First-principles data

cubic SrTiO3 (Pm-3m) with Sn on 3.7% of the Ti sites (6.2×10²⁰ cm⁻³), periodic array of neutral dopants, at the undoped r2SCAN lattice, no spin-orbit coupling by LAK on r2SCAN geometries (remark: not checked against measurements; forms that distort the whole host were lower) -> ΔE of the lowest split CBM level (doped minus undoped) 0.028 eV, spectral weight carried by the lowest level arising from the conduction-band-edge splitting 82 %, shift of the second-lowest split CBM level upon doping 0.318 eV, spectral weight of the second-lowest level of the split conduction band edge 14 %
rutile GeO2 (P42/mnm) with H at 3.12% of the O positions and a dopant density of 2.2 × 10²¹ /cm³, periodic charge-neutral doping, pristine r2SCAN lattice constants, SOC not included by LAK on r2SCAN geometries (remark: the same calculation in HSE06 missed its lab check; its carriers are neither clearly free nor bound) -> calculated ΔE_g on doping (host-like band edges) 0.425 eV
zinc blende BN, defect pair of a C-for-N substitution and a Mg-for-B substitution (C_N–Mg_B), energetically preferred configuration in each charge state by HSE (remark: it may have changed its form; not checked against measurements) -> defect level (+1/0) above E_v with -2% biaxial strain in the (001) plane, in the energetically preferred orientation 0.092 eV
gaseous AlI2, name: aluminium diiodide by G0W0@ωB97X-D3(BJ)//ωB97X-D3(BJ) (remark: not checked against measurements) -> electron binding energy of occupied level 7, numbered downward from the highest with degenerate levels taken together 11.6 eV, electron binding energy of occupied level 8, numbered downward from the highest with degenerate levels taken together 13.3 eV, electron binding energy of occupied level 9, numbered downward from the highest with degenerate levels taken together 13.8 eV, electron binding energy of occupied level 10, numbered downward from the highest with degenerate levels taken together 21.2 eV, electron binding energy of occupied level 11, numbered downward from the highest with degenerate levels taken together 21.5 eV
antipolar Pbca phase of ZrO2 with 6.25% cation-site La and 3.12% anion-site Cl substitution, cell and ions relaxed to zero stress, single Zr30La2O62Cl2 SQS cell by GGA-PBEsol (remark: not checked against measurements) -> energy relative to the polar orthorhombic Pca2_1 phase -12.7 meV per formula unit
reaction MoCp(CO)2(NO)* → Mo(CO)2(NO)* + (Cp)* on Mo(321) precovered with 6.6 CO per nm², surface cell area 1.67 nm² by rev-vdW-DF2 (remark: this method missed its lab check on clean surfaces' barriers; the layer rearranges into a higher form than its reference, and a lower one may exist; only an estimate, as no saddle converged; the clean surface's value is doubtful) -> difference in gas-referenced transition-state energy between the covered and clean surfaces (covered − clean) 3.64 eV
hydroxylated monoclinic HfO2(-111), with 2.3 terminal OH and 2.3 bridging OH per nm², reaction OH* + H2O2 → OOH* + H2O (surface group's replacement), 1.31 nm² cell by r2SCAN+rVV10 (remark: the reference surface relaxed to a lower form; the surface rearranged as it relaxed) -> ZPE contribution to E_a (from the adsorbed state) -0.01 eV, ZPE correction to the TS energy (relative to separated reactants) 0.05 eV, zero-point energy correction to the reaction energy (separated reactants to separated products) -0.04 eV
gaseous Al(NMe2)3, name: tris(dimethylamido)aluminium by G0W0@ωB97X-D3(BJ)//ωB97X-D3(BJ) (remark: not checked against measurements) -> electron binding energy of occupied level 8, numbered downward from the highest with degenerate levels taken together 15.7 eV, electron binding energy of occupied level 9, numbered downward from the highest with degenerate levels taken together 16.5 eV, electron binding energy of occupied level 10, numbered downward from the highest with degenerate levels taken together 20.0 eV, electron binding energy of occupied level 11, numbered downward from the highest with degenerate levels taken together 22.6 eV, electron binding energy of occupied level 12, numbered downward from the highest with degenerate levels taken together 27.1 eV
reaction Zr(Cp)* → Zr* + (Cp)* on Al-terminated D023-ZrAl3(110) by rev-vdW-DF2 (remark: this method puts whole depositions too far uphill) -> reaction energy relative to isolated adsorbed species, without coadsorbate interactions 1.97 eV
bixbyite Y2O3, Ni-for-Y substitution (Ni_Y), charge 0, spin 1/2, on the Y site with 6 O at a mean 2.28 Å, about Ci symmetry, nucleus: Ni with 4 O at 2.00 Å, part of the defect and with the most spin by PBEsol on HSE06 geometries (remark: transition-metal guests' couplings missed their lab check; much of the isotropic part may be the PAW potential's error; the orbital term is left out, and may be large) -> A_iso(⁶¹Ni) 4.33 MHz
AuAl2 in Fm-3m, free-standing 2.34 nm thick (110) film, 11 atomic layers by r²SCAN (remark: not checked against measurements) -> per-atom excess energy E_exc vs. bulk (0 K) 0.129 eV per atom, effective surface energy γ_eff at 0 K (excess energy per nominal area) 1.33 J m⁻²
a-In-Ga-O (cation ratio In:Ga = 1:1), In atom (bonded to 5 O and 1 H; to 6 O without the defect; 2.24 Å from the defect) at an O vacancy holding one H (charge -1; as H on metal; the missing O was bonded to 2 In and 1 Ga; nearest metals Ga at 1.9 Å, In at 2.3 Å, In at 2.5 Å, In at 3.6 Å and Ga at 3.7 Å) by r²SCAN (remark: such values missed their lab check, which had only other elements; a learned potential made the glass; it may ionize in a larger cell; metals trap two of the electrons, and in HSE06 such forms are almost never as stable as charge +1) -> ¹¹⁵In quadrupolar coupling constant C_Q -353 MHz, asymmetry parameter of the nuclear quadrupole interaction 0.67
c-In2O3, La-for-In substitution (La_In), 1 × 10²⁰ cm⁻³ defects in the +2 charge state on C2 indium sites, excluding phonon scattering by free carriers by PBEsol (partly with r2SCAN force constants) + T-matrix and Boltzmann transport (remark: the same calculation in r2SCAN missed its lab check on dopants that give free carriers; the defect's scattering is probably a little low; rough, as an atom is too loosely held to be harmonic) -> phononic thermal conductivity k_ph at 200 K 10.0 W/(m·K), phononic thermal conductivity k_ph at 400 K 5.97 W/(m·K), phononic thermal conductivity k_ph at 600 K 4.49 W/(m·K)
polar dissociation of an isolated Cr(CO)4(OH2) molecule to Cr(CO)3(OH2)⁻ and CO⁺ by electron impact by ωB97M-V//ωB97X-D3(BJ) (remark: not checked against measurements; a ground state's spin is unsure) -> E_th (thermochemical, 0 K) 15.04 eV
monoclinic ZrO2(001) after fluorination, with 7.5 bridging F per nm², recoil ejection of ZrF from the surface, kick along the outward surface normal applied to ZrF as a unit, bridging ligands included, 4 Zr-O, 1 Zr-F and 1 F-Zr surface bonds, Zr 1.14 Å beneath the topmost atom, 1.07 nm² supercell, T = 0 K by r2SCAN molecular dynamics (remark: not checked against measurements; may be off, as the trajectory didn't conserve energy well; it passes close to another atom; the threshold for a recoil of one of its atoms alone could be quite different) -> threshold recoil energy at which the Zr leaves as ZrF2O 12.0 eV
amorphous In-Zn oxide (In:Zn = 2:1), O atom (bonded to 2 In and 2 Zn; 3.45 Å from the defect) at interstitial H (charge +1; as a hydroxyl; nearest metals In at 2.7 Å, In at 2.8 Å, Zn at 2.8 Å, In at 2.9 Å and In at 3.1 Å) by LAK on r2SCAN geometries (remark: such values missed their lab check; a learned potential made the glass) -> ¹⁷O quadrupole coupling C_Q (eQV_zz/h) -1.06 MHz
amorphous In-Ga-Zn-O (In:Ga:Zn = 4:1:1), O atom (bonded to 2 In and 1 Zn; 1.97 Å from the defect) at interstitial H (charge +1; as a hydroxyl; nearest metals Zn at 2.5 Å, In at 2.6 Å, In at 2.6 Å, In at 3.3 Å and Zn at 3.4 Å) by LAK on r2SCAN geometries (remark: such values missed their lab check; a learned potential made the glass) -> ¹⁷O quadrupole coupling C_Q (eQV_zz/h) 4.93 MHz
a-Ga-Zn-O (cation ratio Ga:Zn = 1:2), Zn atom (neighbours O at 1.91, 1.93, 2.03 and 2.04 Å; nearest metal Zn at 2.92 Å), undefected host, quenched structure no. 3 by LAK ΔSCF on r2SCAN geometries (remark: not checked against measurements; a learned potential made the glass) -> Zn 2p core-level shift (CLS) from the mean Zn binding energy in the pristine film 0.01 eV
zinc tin oxide (Zn2SnO4) in #91, La-for-Sn substitution (La_Sn) by r2SCAN with HSE06 band edges + a polaron self-interaction correction (remark: this method missed its lab check on levels) -> ZPL of the conduction-band-to-defect transition (initial charge state 0) 2.29 eV, lattice reorganization energy λ (e⁻ capture, initial q = 0) 0.76 eV, ⟨ħω⟩ (e⁻ capture, initial q = 0) 56 meV, lower bound on the electron–phonon coupling strength (Huang–Rhys S) for electron capture at defect charge 0 13.4, classical nonradiative multiphonon (NMP) barrier for electron capture in charge state 0 0.77 eV, spectral width of the emission at T = 300 K (e⁻ capture, initial q = 0) 0.55 eV
wurtzite GaN in P63mc, As on N's site next to Ca on Ga's site, charge 0, spin 1/2, about C3v symmetry, nucleus: Ca with 4 N at 2.19 to 2.50 Å and 1 As at 2.63 Å, part of the defect, 2.63 Å from the atom with the most spin by PBEsol on HSE06 geometries -> ⁴³Ca quadrupolar coupling constant C_Q -6.26 MHz, ∫(ρ↑ − ρ↓) dV over the atom's Voronoi cell 0.082 electrons
cadmium telluride (CdTe), B interstitial (B_i), in the lowest-energy configuration along its migration path by r²SCAN (remark: not checked against measurements) -> trace of the relaxation volume tensor for q = +3, E_F at the VBM 62.2 Å^3, ΔV_rel (q = +3, E_F = E_C) 100.5 Å^3
a-Ga-Zn-O (cation ratio Ga:Zn = 1:1), Zn atom (bonded to 4 O; 3.55 Å from the defect) at an O vacancy (charge +2; the missing O was bonded to 4 Zn; nearest metals Zn at 1.8 Å, Zn at 2.1 Å, Zn at 2.4 Å, Zn at 2.5 Å and Ga at 3.0 Å) by HSE06 on r2SCAN geometries (remark: such values missed their lab check; a learned potential made the glass) -> nuclear quadrupole coupling constant C_Q of ⁶⁷Zn 22.0 MHz
reaction Ni(tmeda)Cl* → NiCl* + tmeda* on Al-terminated Ni2Al3(10-11), tmeda: tetramethylethylenediamine by optB88-vdW//rev-vdW-DF2 (remark: this method puts whole depositions too far uphill) -> reaction energy relative to isolated adsorbed species, without coadsorbate interactions 0.21 eV
third transition state in the aqueous cleavage of the Si-O bond of Si(OH)F2-OSi(OH)3 (a cluster model of SiO2) by OH⁻ with N(CH3)4⁺, 3 further explicit waters, etchant at 1 mol/L, its parts already together, associative path; at this point: Si-O breaks by B3LYP-D4/C-PCM -> silicon–oxygen separation along the bond to the leaving group 2.504 angstrom, magnitude of the imaginary vibrational frequency 67 1/cm